Computed values

Compound  Symmetry  System  Theory  Remark  Result
initially bare Al(100), after adsorbing 0.8 O per nm²  -  1.27 nm² cell  r²SCAN+rVV10  a rebuilt layer, which a real surface needn't reach  mean net atomic charge (Bader) of added O with 3 Al neighbours -1.83 e; mean length of the O-Al bonds formed by added O with Al coordination number 3 1.854 Å
HfZrO<sub>4</sub>  Pc, monoclinic  Ti substitutional on Hf, polar orthorhombic phase, Hf and Zr in alternate (001) planes, charge +2, spin 1, about C1 symmetry, nucleus: O with 2 Zr at 2.02 to 2.26 Å and 1 Hf at 2.12 Å, 2.68 Å from the atom with the most spin  DD-PBE0 on HSE06 geometries  a lower, rearranged state exists  ¹⁷O A<sub>iso</sub> -4.05 MHz; A<sub>dip</sub>(¹⁷O) (A∥ = A<sub>iso</sub> + 2A_dip) -4.64 MHz; C<sub>Q</sub>(¹⁷O) 1.82 MHz; Voronoi atomic spin population ρ 0.059 electrons
Li adatom on free-standing monolayer h-BN  -  -  r²SCAN+rVV10  such values missed their lab check  (1+/0) thermodynamic transition level above the valence band edge 2.64 eV; (+1/0) charge transition level relative to the vacuum level -3.40 eV
the reaction cyclo[C(CH3)CH2CH2CH2CH2]* → cyclo[C(CH3)CH2CH2CH2CH]* + H* on Rh(211)  -  -  rev-vdW-DF2  this method missed its lab check  activation energy from the adsorbed reactant 0.02 eV
alpha-quartz SiO2  P3221  vacancy of Si next to interstitial H, charge -1  r2SCAN  -  Bader charge on a single O atom at 1.3 Å from the defect centre -1.54 e; Bader charge on a single O atom at 1.4 Å from the defect centre -1.53 e; average net Bader charge of 2 oxygen atoms at a distance of 2.2 Å from the defect centre -0.81 e; Bader charge on a single Si atom at 2.7 Å from the defect centre 3.22 e; Bader charge on a single Si atom at 2.8 Å from the defect centre 3.20 e; Bader charge on a single Si atom at 3.0 Å from the defect centre 3.21 e
bare Cu(111) surface  -  reaction MeSH → CH3S* + H* (by C-H scission; MeSH = methanethiol), A = 0.88 nm², P = 10 Pa  transition-state theory on r²SCAN+rVV10  this method missed its lab check on sticking probabilities; assumes that the H is carried off; with estimated vibrations  log10 of the net rate per site in s⁻¹ at 150 °C, ignoring competing reactions -5.1; log10 of the net rate per site in s⁻¹ at 250 °C, ignoring competing reactions -3.9; log10 of the net rate per site in s⁻¹ at 350 °C, ignoring competing reactions -3.0; log10 of the net rate per site in s⁻¹ at 450 °C, ignoring competing reactions -2.4
two H on one O site, (2H)_O, in amorphous InGaZnO<sub>4</sub> with a low density of 4.75 g/cm³  -  -  r2SCAN  a learned potential made the glass; not checked against measurements; the RPA puts such levels lower in energy  standard deviation of the ε(+2/0) transition level across defect sites 0.25 eV; site-to-site variation (standard deviation) of the +2/0 level, after any energetically favorable hop at each charge 0.20 eV
dissociation of adsorbed Al(CH<sub>3</sub>)<sub>2</sub>F into adsorbed Al(CH<sub>3</sub>)<sub>2</sub> and F on W(110)  -  -  r²SCAN+rVV10//rev-vdW-DF2  the same calculation in rev-vdW-DF2 missed its lab check; a bond is so stretched that an adsorbate may be little more than its pieces  activation energy from the adsorbed reactant 0.81 eV
baddeleyite (ZrO<sub>2</sub>)  -  N substitutional on O complexed with a Cl substitutional on O, charge 0, on the O site with 3 Zr at 2.05 to 2.16 Å and the O site with 4 Zr at 2.15 to 2.27 Å, atom: N with 4 Zr at 2.12 to 2.21 Å and 4 O at 2.56 to 2.72 Å, part of the defect  r2SCAN  -  ground-state Bader charge of N -1.67 e
P42/nmc tetragonal ZrO<sub>2</sub>:(La,F), La on 12.5% of cation sites, F on 6.25% of anion sites  -  σ = 0, single SQS configuration, Zr<sub>28</sub>La<sub>4</sub>O<sub>60</sub>F<sub>4</sub>  r²SCAN+rVV10  the tetragonal cell is distorted, and is tetragonal only on average  mean La charge state from Bader partitioning, positive for electron loss 2.16 e; mean Zr charge state from Bader partitioning, positive for electron loss 2.69 e; mean F charge state from Bader partitioning, positive for electron loss -0.81 e; mean O charge state from Bader partitioning, positive for electron loss -1.35 e
Nb2AlC MAX phase  P63/mmc  (0001) top surface, current along [11-20], single crystal with fully diffuse surfaces  r²SCAN + a Boltzmann size-effect model  not checked against measurements; its bulk resistivity comes from a calculation that missed its lab check  thin-film resistivity at 295 K and 5 nm thickness 16.1 μΩ-cm; thin-film resistivity at 295 K and 10 nm thickness 13.9 μΩ-cm; thin-film resistivity at 295 K and 20 nm thickness 12.9 μΩ-cm
CH<sub>4</sub> adsorbed on the Ru(0001) surface  -  -  optB88-vdW//rev-vdW-DF2  the same calculation in rev-vdW-DF2 missed its lab check on binding energies  harmonic free energy of adsorption at 10 Pa and 200 °C 0.62 eV; harmonic free energy of adsorption at 10 Pa and 300 °C 0.77 eV; harmonic free energy of adsorption at 10 Pa and 400 °C 0.92 eV
bromellite (BeO)  -  C substitutional on Be, defects of charge +2, no scattering by free electrons or holes, mean over crystal directions  HSE06 (partly with r²SCAN force constants) + T-matrix and Boltzmann transport  the same calculation in r2SCAN missed its lab check on dopants that give free carriers; the defect's scattering is probably a little low  lattice thermal conductivity (LTC) with 1 × 10^17 defects/cm^3 at T = 300 K 382 W/(m K); κ<sub>lat</sub>(300 K) at a defect concentration of 1×10¹⁸ cm⁻³ 376 W/(m K); lattice thermal conductivity κ<sub>l</sub> (300 K, 1e19 defects/cm³) 327 W/(m K); phonon thermal conductivity at 300 K and a defect density of 1 × 10²⁰ cm⁻³ 188 W/(m K); κ<sub>lat</sub>(300 K) at a defect concentration of 1×10²¹ cm⁻³ 90.3 W/(m K)
polar orthorhombic ZrO<sub>2</sub> whose cation sites are 12.5% Gd and 6.25% Ti, with 3.12% of the O sites vacant to compensate  -  σ = 0, single SQS configuration, Zr<sub>26</sub>Gd<sub>4</sub>Ti<sub>2</sub>O<sub>62</sub>  r2SCAN  not checked against measurements; the polar phase is strongly distorted; 4f levels left out  theoretical E<sub>g</sub> (counting any defect levels) 3.39 eV
monoclinic HfO2  P21/c  C on O's site next to S on O's site, charge +4, at a 3-fold site of O, C1 symmetry, local vibrational mode: the 2nd highest of 3, mainly a stretch of O-C  HSE06 at r²SCAN's lattice  its lab check passed, but had no case like this  harmonic vibrational frequency 1208 1/cm
O<sub>2</sub> adsorbed on the (010) surface of NiSi with mixed Ni/Si termination (lattice parameters b < a < c)  -  -  detailed balance with unit sticking on rev-vdW-DF2  this method missed its lab check on binding energies; some starts fell apart, so it may be short-lived  log10 k<sub>des</sub> (s⁻¹) at 200 °C -18.0; log10 k<sub>des</sub> (s⁻¹) at 300 °C -12.0; log10 k<sub>des</sub> (s⁻¹) at 400 °C -7.8